Computed values

With LAK on r2SCAN geometries, we obtain for an In atom (bonded to 5 O at 2.08 to 2.33 Å) in amorphous oxide with a metal composition of In:Ga:Zn = 2:2:1 (melt-quench model no. 4, without defects) (remark: such values missed their lab check, which had only other elements; a learned potential made the glass; the sign means little, as η is near 1) a ¹¹⁵In quadrupolar coupling constant C_Q of -193 MHz.
Calculations on bis(acetylacetonato)dioxomolybdenum adsorbed on amorphous WO3 with 4.1 OH per nm² (a model of tungsten's native oxide) (1.46 nm² cell) with HSE06-D3(BJ)//r2SCAN+rVV10 (remark: not checked against measurements; one patch of a glass that a learned potential made) yield an energy of molecular adsorption, with negative values meaning bound of -1.49 eV.
Calculations on the gas-phase reaction PtCp2 → PtCp + Cp with ωB97M-V//PBE0-D3(BJ) (remark: not checked against measurements) yield a bond dissociation energy at 298 K (as an enthalpy) of 336.5 kJ/mol, a Gibbs free energy change of the reaction at 298 K and 1 bar of 273 kJ/mol, a Gibbs free energy change of the reaction at 500 K and 1 bar of 229 kJ/mol and a Gibbs free energy change of the reaction at 700 K and 1 bar of 185 kJ/mol.
Calculations on gaseous GeCl4(NH3) (name: amminetetrachlorogermanium) with ωB97M-V without VV10//ωB97X-D3(BJ) yield a dipole moment of 5.58 D.
Calculations on a Si atom (bonded to 3 Si at 2.37 to 2.53 Å; 2.0 Å from the defect's centre; 3.0 Å into the Si from the interface) at a Si vacancy (charge 0; 4.8 Å into the Si from the interface) in a stack of SiO₂/Si(110) with HSE06 (remark: one small model of the interface) yield a q_Si (IAO, ground state) of -0.06 e.
Calculations on SiH3(NEt2) adsorbed on Ru(0001), with a full layer of H in fcc hollows (adsorbed as the whole molecule, 0.99 per square nanometre) with rev-vdW-DF2 yield a shortest adsorbate–surface Si–Ru distance of 2.41 angstrom.
Calculations on an O atom (bonded to 1 In, 1 Ga and 1 Zn at 1.84 to 2.11 Å) in a-InGaZnO₄ model prepared by cooling at 270 K/ps (melt-quench model no. 1, without defects) with r2SCAN (remark: such values missed their lab check; a learned potential made the glass) yield a C_Q (e²qQ/h) of ¹⁷O of -4.29 MHz and an asymmetry parameter η of the electric field gradient tensor of 0.65.
With PBEsol on HSE06 geometries, we obtain for an interstitial titanium atom in m-hafnium(IV) oxide (charge -1, spin 1/2, about C1 symmetry, nucleus: Hf with 7 O at 2.10 to 2.30 Å and 1 Ti at 2.51 Å, 2.51 Å from the atom with the most spin) a local spin population from Voronoi analysis of 0.066 electrons.
Calculations on the aqueous equilibrium C10H15N2O8⁻ ⇌ C10H14N2O8²⁻ + H⁺ (ligand, in any protonation state: ethylenediaminetetraacetate) with LC-ωPBE-D3(BJ)/SMD//B3LYP-D4 with no outer waters and a literature proton hydration energy (remark: the same calculation in ωB97M-V/SMD missed its lab check; the method's mean absolute error on like measurements is 3.8 log units) yield a pKa (25 °C) of 5.3.
With PBE0-D3(BJ)/SMD//B3LYP-D4, we obtain for the aqueous cleavage of the In-Sb bond of In(OH)2(H2O)-SbH2 (a cluster model of InSb) by water (3 further explicit waters, in pure water, hydrolysis) (remark: this method missed its lab check; the metal has fewer neighbors than in many solids, so may react far more easily than its film; the metal may hold too few waters; ωB97M-V's barriers on metals are below measured ones) a Gibbs energy of activation at 25 °C taken as the largest increase from the reactants or any preceding minimum of 123.3 kJ/mol and a log10 of the pseudo-first-order Eyring rate constant per bond in s⁻¹ at 25 °C in pure water of -8.8.
Calculations on a surface O atom (bonded to Si, and to Si of the adsorbate; 0.4 Å below the adsorbate-free surface's top heavy atom) beside the adsorbed product of the step Si-O-H* + HfCl4 → Si-O-HfCl3* + HCl (earlier: SiCl4 binds at O-H and loses Cl as HCl, then H2O replaces the grafted group's Cl with OH, releasing HCl (three times)) on α-cristobalite SiO2(101) with 4.9 single silanols per nm² (coverage 0.61 per nm²) with r2SCAN+rVV10 (remark: the product may have lower forms) yield a bonded O–Si distance of 1.60 angstrom and a r(O_surf–Si_ads) of 1.61 angstrom.
Calculations on the gas-phase dissociative electron attachment e⁻ + TiCp(NH2)3 → TiCp(NH2)2 + NH2⁻ with r2SCAN-D4//ωB97X-D3(BJ) (remark: not checked against measurements) yield a thermochemical threshold at 0 K of 2.71 eV.